First-principles data

With r2SCAN+SOC, we obtain for the (0 0 1) BaSr₂Pd surface in Cmcm (15.5 Å slab) a DOS near EF (about ±0.2 eV) of 0.703 states/eV per atom.